V2CGe(11-20) [P6_3/mmc, No. 194], film thickness 4.5 Å by hybrid DFT (HSE06) => workfunction 4.3 eV
Sc2MnRh3(100) [Cmmm, No. 65], film thickness 4.4 Å by DFT (PBEsol) => workfunction 4.2 eV
Rh6Mg4InGa [I4/mmm, No. 139] by HSEsol => D(E) averaged from about 0.4 eV below to about 0.4 eV above E_F 0.288 states/eV per atom, energy relative to the composition-weighted average of Rh3Mg2In and Rh3Mg2Ga in their P4/mmm forms 18.17 meV atom⁻¹
KTlS3 [Cc] by DFT (LDA) => calculated widest gap in the density of states around E_F 0.827 eV, calculated electronic gap between occupied and empty levels 0.827 eV
FeCo5Ni6 [Immm] by DFT (r2SCAN) => mass per unit volume 9.069 g/cm3, mean nearest-neighbour distance 2.436 Å, length of lattice vector a 3.433 Å, cell parameter along the b axis 7.197 Å, unit-cell parameter c 10.41 Å, mean separation ⟨d⟩ between cobalt and its 12 closest neighbors 2.474 Å
BaMgCu2 [P6_3/mmc, No. 194], Ag on the Cu site, substituted fraction x = 1/16 by DFT (r2SCAN) => energy of substitution -0.3 eV
Ba5Ga5Sn [P-6m2, No. 187], Si on the Ga site (3-fold site), substituted fraction x = 1/20 by DFT (PBEsol) => energy of substitution 0.2 eV
NiAgSe3(010) [C2/m, No. 12], film thickness 11.6 Å by DFT (LDA) (remark: doubtful: it includes the strain energy of another functional's geometry) => surface formation energy 1.0 J m⁻²
SnSiGe2C [Cm] by DFT (r2SCAN) => volume 19 A^3/atom
ScTiCu4Al2 [Fddd, No. 70], neutral antisite Ti on the Al sublattice, vs. pure elements, 32 atoms/cell by hybrid DFT (HSE06) (remark: doubtful: it includes the strain energy of another functional's geometry) => formation enthalpy 2.2 eV
Ta4AuSiC2(11-20) [P-6m2, No. 187], film thickness 7.9 Å by hybrid DFT (HSE06) => calculated E_gap 0.0 eV
WSSe [Pmma], sheet, 1 layer by DFT (r2SCAN) => EA 3.8 eV
Pd2B [Pnnm, No. 58], Ni on the Pd site, with 12.5% nickel by BEEF-vdW => D(E) averaged from about 0.4 eV below to about 0.4 eV above E_F 0.288 states/eV per atom
Sr6Te3S2Se [C2, No. 5] by DFT (r2SCAN) => volume 33 A^3/atom
Y8GaAl2 [P-1, No. 2], neutral antisite Ga on the Al sublattice, calculated in a cell of 33 atoms by hybrid DFT (HSE06) => D(E) averaged from about 0.4 eV below to about 0.4 eV above E_F 0.774 states/eV per atom
CaLaYAg(110) [P4mm, No. 99], film thickness 5.1 Å by DFT (PBEsol) => D(E) averaged from about 0.2 eV below to about 0.2 eV above E_F 1.102 states/eV per atom